Within ωB97M-V//ωB97X-D3(BJ), the bimolecular gas-phase exchange CoCl2 + SiH2Cl2 → CoHCl + SiHCl3 (remark: not checked against measurements; the saddle lies below the separated products) is found to have a quartet-path enthalpy barrier at 298 K measured from the separated reactants of 51.7 kJ/mol. Ga-site vanadium in beta-gallium(III) oxide [C2/m, monoclinic] (octahedrally coordinated Ga site, q = +2) was studied in DFT (r2SCAN), where its smallest eigenvalue of the on-site force-constant matrix of V equals 24.4 eV/Å², its middle eigenvalue of the on-site force-constant matrix of V equals 26.4 eV/Å² and its on-site force constant of V along the stiffest direction equals 33.9 eV/Å². The band of the rock of CH3 bonded to C (mixed with the N-C stretch of CH2 bonded to C and N; C-C stretch of CH3 bonded to C; the lower in wavenumber of 2 such; one mode per cell) at the reacting site before the step O-H* + (O)2Hf(NEtMe)2* → (O)3Hf(NEtMe)* + HNEtMe (earlier: Hf(NEtMe)4 binds at O-H and loses NEtMe as HNEtMe, then the grafted group loses NEtMe as HNEtMe to another O-H) on amorphous SiO2 with a surface OH density of 4.1 nm⁻² (computational cell 1.5 nm² in area) was studied in DFT-PBEsol (remark: not checked against measurements; one small patch, and a learned potential made the glass), where its surface-normal component of the infrared intensity per cell equals 18 km/mol. The reaction AlCH3(g) + H* → AlH(CH3)* (insertion in a surface bond) at a surface N atom on H-covered GaN(000-1) surface (H on 3 of every 4 surface atoms, 1.05 nm² slab cell) was studied in RPBE//r2SCAN+rVV10 (remark: not checked against measurements), where its precursor-state adsorption energy before reaction (negative = bound) equals -0.92 eV and its energy of reaction, from isolated reactants to product equals -2.10 eV. Within r2SCAN+rVV10//rev-vdW-DF2, the CHCCHCCHC adsorbate on Rh(100) (remark: the same calculation in rev-vdW-DF2 missed its lab check) is found to have a ΔEf [CH4(g)/H2(g) reference] of 6.08 eV. Within hybrid DFT (HSE06), a Te–Ge defect pair (Te_Si–Ge_Si) in silicon (Si) (charge +1, spin 1/2, about C3v symmetry, nucleus: Te with 3 Si at 2.63 to 2.64 Å and 1 Ge at 2.73 Å, part of the defect, 2.73 Å from the atom with the most spin) (remark: probably depends on the cell's size; sensitive to the k-mesh) is found to have a Voronoi atomic spin population ρ of 0.015 electrons, a s contribution to the site's PAW-sphere spin magnetisation of 0.044 electrons, a site-projected net spin of p character (PAW sphere) of -0.025 electrons and a d contribution to the site's PAW-sphere spin magnetisation of 0.001 electrons. Within hybrid DFT (HSE06), a silicon vacancy (V_Si) in the vicinity of the Si(111)-SiO2 interface (d = 1.9 Å into Si from interface 1, 4 bonded Si neighbours) (remark: one site in one model; a nearby site is lower; a lower state of another sort isn't counted; this method missed its lab check) is found to have an effective correlation energy U_eff at charge state +1 of 0.29 eV and an effective correlation energy U_eff at charge state 0 of 0.89 eV. SiH3SiHSiH3 adsorbed on Si-terminated IrSi(011) (axes b < a < c) precovered with 2.5 CH2CHCH2 per nm² (slab area 1.57 × 10⁻¹⁴ cm² per cell) was studied in RPBE//rev-vdW-DF2 (remark: the same calculation in rev-vdW-DF2 missed its lab check on clean surfaces; the layer rearranges into a higher form than its reference, and a lower one may exist; an adsorbate has partly split; an adsorbed state may be short-lived), where its ΔE_ads relative to the clean surface (positive = weaker adsorption) equals 1.28 eV. Within PBEsol on HSE06 geometries, an Y–Al defect pair (Y_Hf–Al_Zr) in ordered Hf0.5Zr0.5O2 [Pc, monoclinic] (polar orthorhombic phase, Hf and Zr in alternate (001) planes, charge -1, spin 1/2, about C1 symmetry, nucleus: Y with 7 O at 2.14 to 2.43 Å, part of the defect, 2.43 Å from the atom with the most spin) (remark: this charge is never the stable one; the isotropic part lacks core polarization) is found to have a ⁸⁹Y Fermi contact coupling a_iso of 0.54 MHz and an axial component b of the ⁸⁹Y hyperfine tensor (where A∥ = a + 2b) of -0.53 MHz. Al on Hf's site next to Sn on Hf's site in monoclinic HfO2 [P21/c] (in its lowest form at each charge) was studied in hybrid DFT (HSE06) (remark: not checked against measurements), where its change in defect formation energy at -1.5% volumetric strain under hydrostatic deformation, charge state -1, Fermi level at the VBM equals -64 meV, its change in defect formation energy at +1.5% volumetric strain under hydrostatic deformation, charge state -1, Fermi level at the VBM equals 78 meV, its change in defect formation energy at -2% biaxial strain in the (001) plane for charge state -1, with the Fermi level at the VBM equals -401 meV, its change in defect formation energy at +2% biaxial strain in the (001) plane for charge state -1, with the Fermi level at the VBM equals 325 meV, its ΔE^f (q = -1, EF = Ev, σ ∥ [100], ε = -1%) equals 8 meV and its ΔE^f (q = -1, EF = Ev, σ ∥ [100], ε = +1%) equals -2 meV. Within DD-RSH-CAM, Ga-site W in ordered Ga0.875Al0.125As [F-43m, cubic] (ordered compound, not a random alloy, Wyckoff site 4a, 4 × As at d_avg = 2.46 Å) is found to have a PL band width W(300 K) for hole capture by the 0 state of 0.23 eV. Within PW6B95-D3(BJ)//ωB97X-D3(BJ), the gas-phase protolysis Pt(NH2)3F3 + NH3 → Pt(NH2)4F2 + HF (remark: the same calculation in ωB97M-V missed its lab check on activation energies; spin-contaminated; part of the path wasn't followed, so the barrier may be higher) is found to have an enthalpy of the singlet transition state relative to the separated reactants at 298 K of 55.7 kJ/mol.